Simulation summary

We ran PBEsol on PtPdSi2 (#31) and found that its heat of formation is -0.69 eV atom⁻¹.

When MgZn3S4 (P3m1) is calculated with MACE-MPA-0 (machine-learned potential), the heat of formation is -0.96 eV atom⁻¹.

We ran r2SCAN on ordered PbHf0.5Zr0.5O3 (#107) and found that its heat of formation is -2.80 eV atom⁻¹.

We ran PBEsol on La3ScO6 (#156) and found that its heat of formation is -3.45 eV atom⁻¹.

When Cr4V2O13 (#69) is calculated with PBE+U, the heat of formation is -1.98 eV atom⁻¹.

We ran PET-OMat-S (machine-learned potential) on Cd5HgSe6 (#156) and found that its heat of formation is -0.55 eV atom⁻¹.

We ran PBE+D3 on Cd6S2Se3Te (#157) (remark: doubtful: it includes the strain energy of another functional's geometry) and found that its heat of formation is -0.60 eV atom⁻¹.

When NaTl-type LiCd is calculated with PBEsol, the heat of formation is -0.27 eV atom⁻¹.

When NaLi2CuHfSe4 (#111) is calculated with r2SCAN (remark: doubtful: it includes the strain energy of another functional's geometry), the heat of formation is -1.22 eV atom⁻¹.

We ran PBE+U on CsVMoO6 (Imma) and found that its heat of formation is -2.23 eV atom⁻¹.

We ran PET-OMAD-S (machine-learned potential) on SnSi2 (P-3m1) and found that its heat of formation is 0.16 eV atom⁻¹.

We ran PBEsol on BaCd4La (#216) and found that its heat of formation is -0.29 eV atom⁻¹.